Calculated properties

* ZrTi2C3 (P-3m1), (10-12) surface: r2SCAN meta-GGA vacuum work function 4.35 eV
* orthorhombic Fe3B (Pnma), (001) surface: r2SCAN meta-GGA vacuum work function 4.42 eV
* Cu13Ga2 (010) (C2/m, monoclinic): r2SCAN meta-GGA vacuum work function 4.52 eV
* Co2GeP (100) (P21/c, monoclinic), NSP calculation: r2SCAN meta-GGA vacuum work function 4.85 eV
* Sm2RhGe2 (001) (C2/m, monoclinic): r2SCAN meta-GGA vacuum work function 3.27 eV
* LaSnBi (112) (P4/nmm, tetragonal): r2SCAN+rVV10 vacuum work function 3.87 eV
* Mn5Ir (110) (Cmmm, orthorhombic): r2SCAN meta-GGA vacuum work function 3.70 eV
* Ca2Pd3Cu (21-31) (R-3m, rhombohedral): r2SCAN meta-GGA vacuum work function 3.24 eV
* TiVN (001) (P4/nmm, tetragonal): r2SCAN meta-GGA vacuum work function 3.28 eV
* Th2NbB6C3 (0001) (P6/mmm, hexagonal): DFT (PBEsol) vacuum work function 3.01 eV
* CuSbSe (Pnma), (301) surface: r2SCAN+rVV10 vacuum work function 4.78 eV
* Li6AgCd2 (02-21) (R-3m, rhombohedral): r2SCAN meta-GGA vacuum work function 3.04 eV
* CaCoSi2 (P21/m), (001) surface, no spin: r2SCAN meta-GGA vacuum work function 3.27 eV
* TbMgCo4 (100) (F-43m, cubic): r2SCAN meta-GGA vacuum work function 3.89 eV
* FeSi-type manganese monosilicide (201): r2SCAN meta-GGA vacuum work function 4.45 eV
* ZrTaN (P4/nmm), (210) surface: DFT (PBEsol) vacuum work function 3.43 eV
* YCoNi (Imma), (110) surface: r2SCAN meta-GGA vacuum work function 3.16 eV
* Hf3Cu4 (107) (I4/mmm, tetragonal): r2SCAN meta-GGA vacuum work function 4.15 eV
* MnCoSi2 (20-1) (P21, monoclinic), NSP calculation: DFT (PBEsol) vacuum work function 4.74 eV
* PdSbO4 (100) (I41md, tetragonal): r2SCAN+rVV10 vacuum work function 6.48 eV
* Mn5Co2 (R-3m), (10-14) surface: r2SCAN meta-GGA vacuum work function 3.88 eV
* TaMo7 (103) (Immm, orthorhombic): r2SCAN meta-GGA vacuum work function 3.91 eV
* Y3C2 (C2/m), (10-1) surface: r2SCAN meta-GGA vacuum work function 3.11 eV
* HfMoN2 (110) (P4/mmm, tetragonal): r2SCAN meta-GGA vacuum work function 2.91 eV